Computed values

Bi5Te4I in R3m was studied in r²SCAN+D4, where its energy of formation equals -0.3 eV per atom.
lutetium orthoaluminate (LuAlO3) in C2/m was studied in HSE06, where its energy of formation equals -3.4 eV per atom.
Within r2SCAN, MgZrF6 in Fm-3m is found to have an energy of formation of -4.0 eV per atom.
Within r²SCAN+rVV10, indium trifluoride (InF3) in R-3c (spin-restricted) is found to have an energy of formation of -2.8 eV per atom. In experiments on InF3 (R-3c), the formation enthalpy is -1189 kJ/mol.
Within PBE, Mn6Co7 in R-3m is found to have an energy of formation of 0.1 eV per atom.
RuSi4P4 in Cc was studied in r2SCAN, where its energy of formation equals -0.4 eV per atom.
KMgI3 in R-3 was studied in r²SCAN+rVV10, where its energy of formation equals -1.4 eV per atom.
Sr2Au5Cd12 in R-3m was studied in r2SCAN, where its energy of formation equals -0.3 eV per atom.
Within r2SCAN, Sr2AuSi3 in Fmmm (no spin) is found to have an energy of formation of -0.7 eV per atom.
GdBeSi in P63/mmc was studied in r2SCAN, where its energy of formation equals -0.7 eV per atom.
Within optB86b-vdW, boron(III) fluoride (BF3) in P3_121 is found to have an energy of formation of -2.9 eV per atom.
LaMn2Ir4Si2 in I4/mmm was studied in r2SCAN, where its energy of formation equals -0.8 eV per atom.
Within r2SCAN, YbIr4B in P6/mmm is found to have an energy of formation of -0.4 eV per atom.
Mn8FeGe in P2_1 was studied in r2SCAN, where its energy of formation equals 0.0 eV per atom.
Within r2SCAN, Mg3O(CN2)2 in P-3m1 is found to have an energy of formation of -1.2 eV per atom.
Pb3NbS6 in P-31c was studied in r2SCAN, where its energy of formation equals -0.7 eV per atom.